At the r²SCAN level, Ir3V (space group Pm-3m, No. 221) shows a closest V–Ir contact distance of 2.69 angstrom.
At the r²SCAN level, GaInScY (space group P4mm, No. 99) shows a number of 5p electrons per indium atom in filled states of 2.3, an In 5p-band center vs. E_F (occupied states) of -2.58 eV, a number of 4s electrons per gallium atom in filled states of 1.2, a Ga 4s-band center vs. E_F (occupied states) of -6.63 eV, a number of 4p electrons per gallium atom in filled states of 2.3 and a Ga 4p-band center vs. E_F (occupied states) of -2.43 eV.
According to r2SCAN+U, O6SbUZn (space group P-31c, No. 163) has an E_form of -2.38 eV atom⁻¹.
At the r²SCAN level, Al9Ba5 (space group R-3m, No. 166) shows a modulus of elasticity in shear of 30.0 GPa, an E-modulus of 71.6 GPa, a Poisson's ratio of 0.19, a crystallographic density D_x of 3.94 g/cm3, a bulk modulus −V(∂P/∂V) of 39.0 GPa and a universal anisotropy factor A_U of 0.21.
According to r²SCAN, InIr2Mg2 (space group Immm, No. 71) has a single-crystal elastic constant C11 of 231 GPa, a single-crystal elastic constant C12 of 137 GPa, a single-crystal elastic constant C13 of 63.9 GPa, a single-crystal elastic constant C22 of 265 GPa, a single-crystal elastic constant C23 of 64.5 GPa and a single-crystal elastic constant C33 of 125 GPa.
According to r2SCAN shifted to the HSE06 gap, CoInS3Ti (space group P2_1/m, No. 11) has a static refractive index n(0) of 3.45, an optical dielectric constant of 11.9, a n at 589 nm of 4.01, a birefringence Δn at long wavelengths of 0.553, an optical anisotropy Δn (589 nm) of 1.397 and a direct-transition absorption onset at α = 1 × 10⁴ cm⁻¹ of 1.19 eV.
At the r2SCAN+rVV10 level, K2BaThS4 (space group P2/m) shows a main component V_zz of the EFG tensor at Ba of 9.26 ×10²¹ V/m², a Ba quadrupolar asymmetry parameter η_Q of 0.86, a magnitude of C_Q(Ba) of 52.9 MHz, a max. NQR freq. (Ba) of 29.5 MHz, a main component V_zz of the EFG tensor at Th of 23.0 ×10²¹ V/m² and a Th quadrupolar asymmetry parameter η_Q of 0.84.
According to r²SCAN, Sn (space group I4/m, No. 87) has a first-neighbor distance r(Sn–Sn) of 3.02 angstrom.
At the r²SCAN level, LiGaS2 (space group Pna21) shows a ΔE(VB1–VB2) of 0.02 eV.
At the r²SCAN level, Ag3BaGe (space group I4mm, No. 107) shows a partial DOS of Ba 5d states at E_F per eV and Ba atom of 0.50, a partial DOS of Ag 4d states at E_F per eV and Ag atom of 0.055, a partial DOS of Ge 4s states at E_F per eV and Ge atom of 0.073 and a partial DOS of Ge 4p states at E_F per eV and Ge atom of 0.58.
At the r2SCAN+rVV10 level, LaP (space group P6_3/mmc, No. 194) shows a partial DOS of La 5d states at E_F per eV and La atom of 0.074, a partial DOS of La 4f states at E_F per eV and La atom of 0.011 and a partial DOS of P 3p states at E_F per eV and P atom of 0.043.
According to r²SCAN, HfIn (space group P4/mmm, No. 123) has a cell volume per atom of 21.3 Å³/atom.
At the r²SCAN level, Ce8MnS17 (space group C2/m) shows a D(E_F) of 0.48 per eV per atom.
According to r2SCAN+U, Tl2BaFe3F12 (space group C2/m) has an electron effective mass for density of states calculations of 12 m_e, a 300 K effective density of conduction-band states N_C of 1.1e+21 cm⁻³, an energy separation to the next conduction band of the same spin of 0.06 eV, an E_CBM(opposite spin) − E_CBM of 0.09 eV, an effective mass of holes of 28 m_e and a valence-band density-of-states effective mass of 13 m_e.
According to r²SCAN, Cu3La2P4Pd (space group P-4m2, No. 115) has a color coordinate L* of 75, an a* value of -1, a CIELAB b* of -1 and a CIELAB chroma of 2.
At the r²SCAN level, Au4BaSi (space group Cmcm, No. 63) shows a volume-specific absorption cross-section σ_abs/V of a small sphere in H₂O (400–700 nm) of 25 μm²/μm³ and a volume-specific absorption cross-section σ_abs/V of a small sphere in H₂O (700–1350 nm) of 4.6 μm²/μm³.